At the r2SCAN on HSE06 geometries level, a cobalt substitutional on hafnium (Co<sub>Hf</sub>) in HfZrO<sub>4</sub> (Pc) (polar orthorhombic phase, Hf and Zr in alternate (001) planes, charge +1, spin 1, about C1 symmetry, nucleus: O with 1 Co at 1.89 Å, 1 Zr at 2.48 Å and 1 Hf at 2.55 Å, 1.89 Å from the atom with the most spin) (remark: a lower, rearranged state exists; the ground state is unsure; in a test radical the isotropic part was over 25% off the all-electron value) shows an isotropic ¹⁷O hyperfine coupling a of -51.7 MHz and an axial ¹⁷O hyperfine coupling b (A∥ = a + 2b) of -56.6 MHz.